First-principles data

Calculations on the nitrogen-on-oxygen substitutional defect in InGaZnO4 (amorphous) (site: O, original neighbors: Ga 1.88 Å, Ga 1.96 Å, Zn 2.08 Å, In 2.28 Å) with HISS (remark: a learned potential made the glass; not checked against measurements, and a related check on crystals missed; a single hole may be bound too weakly; one site in one model; includes a lasting rearrangement of the glass) yield a transition level below conduction band (+1/0) of 0.81 eV and a transition level above valence band (+1/0) of 2.75 eV. With DD-PBE0, we obtain for interstitial hydrogen in amorphous indium silicon zinc oxide (In:Si:Zn = 3:1:2) (145-atom model no. 2) (remark: a learned potential made the glass; not checked against measurements) a transition level below conduction band (+1/-1, between each charge's most stable site, counting only the hydride at -1) of -0.27 eV and a transition level below conduction band (+1/-1, between each charge's most stable site) of -0.12 eV. Calculations on a silicon substitutional on tin in alpha-SnO with HSE (remark: an unsure finite-size correction; a less sure level; a charge may not be stable; this method missed its lab check) yield a transition level below conduction band (+2/+1) of 0.12 eV and a transition level below conduction band (+1/0) of 0.07 eV. Calculations on the F dopant at the O site of amorphous Ga-Zn-O with cation ratio Ga:Zn = 5:1 (O site originally coordinated by three Ga atoms at 1.82, 1.84 and 1.95 Å) with HSE (remark: a learned potential made the glass; not checked against measurements; one site in one model; one of its charges may have a lower form; may include the glass's own relaxation; the ion has left its site, so it's more like an interstitial near a neutral vacancy; includes a lasting rearrangement of the glass) yield a transition level below conduction band (+1/-1) of -0.30 eV. Calculations on the F dopant at the O site of amorphous In-Zn-O with cation ratio In:Zn = 2:1 (O site originally coordinated by two Zn at 1.89 and 1.98 Å and two In at 2.15 and 2.18 Å) with r²SCAN (remark: a learned potential made the glass; not checked against measurements; one site in one model; one of its charges may have a lower form; includes a lasting rearrangement of the glass; in a larger cell the conduction band may take its electrons) yield a transition level below conduction band (+1/-1) of -1.60 eV. With HISS, we obtain for interstitial oxygen in amorphous indium gallium zinc oxide (In:Ga:Zn = 1:3:6) (site where the 0 charge state forms a peroxide anion, each O coordinated to two Zn, at 1.96 and 1.98 Å for one O and 2.01 and 2.07 Å for the other) (remark: a learned potential made the glass; not checked against measurements, and a related check on crystals missed; a single hole may be bound too weakly; one site in one model; includes a lasting rearrangement of the glass) a transition level below conduction band (0/-1) of 1.08 eV. Calculations on C on N's site beside a vacancy of N in free-standing monolayer h-BN with r²SCAN+rVV10 + SOC (remark: the conduction band edge is a weakly bound state; such values missed their lab check) yield a transition level below conduction band (+1/0) of 5.09 eV and a transition level below conduction band (0/-1) of 1.01 eV. With DD-PBE0, we obtain for the Cl dopant at the O site of amorphous Ga-Zn-O with cation ratio Ga:Zn = 2:1 (averaged over sites) (remark: a learned potential made the glass; not checked against measurements; some of its traps are shallow in r2SCAN, and may ionise in a larger cell) a transition level below conduction band (+1/-1) of 0.38 eV.